compound & symmetry & method & result \\
\hline
BiSbV2O8 & P2 & DFT-HSE06 & frequency of the highest optical mode at Γ in the computed cell 941.0 cm^-1; E$_{mix}$ (ref. BiVO$_4$ and SbVO$_4$, both C2) 4.545 meV/atom \\
CuCdGaSe$_3$ & Cm & DFT-r2SCAN & frequency of the highest optical mode at Γ in the computed cell 260.9 cm^-1 \\
LuSbO$_3$ & R3m & DFT-r2SCAN & frequency of the highest optical mode at Γ in the computed cell 722.4 cm^-1 \\
KAgZn$_3$S$_3$O & Cm & DFT-HSE06 & frequency of the highest optical mode at Γ in the computed cell 514.9 cm^-1 \\
LiSrCuCl$_5$F & P1 & DFT-HSE06 & frequency of the highest optical mode at Γ in the computed cell 369.8 cm^-1; highest spin moment of any atom 0.924 μB; E$_{mix}$ (ref. LiSrCuF$_6$ and LiSrCuCl$_6$, both P312) 2.391 meV/atom \\
ZnCdSe2 & Cmmm & DFT-PBEsol & frequency of the highest optical mode at Γ in the computed cell 222.0 cm^-1; E$_{mix}$ (ref. CdSe and ZnSe, both P42/mnm) 8.568 meV/atom \\
Si$_6$Ge$_5$C & P31m & GFN1-xTB (tight binding) & frequency of the highest optical mode at Γ in the computed cell 524.7 cm^-1; E$_{mix}$ (ref. SiC and SiGe, both P63mc) 36.63 meV/atom \\
Ca$_2$RuH$_6$ & Fm-3m & r²SCAN+D3(BJ) & frequency of the highest optical mode at Γ in the computed cell 1868 cm^-1 \\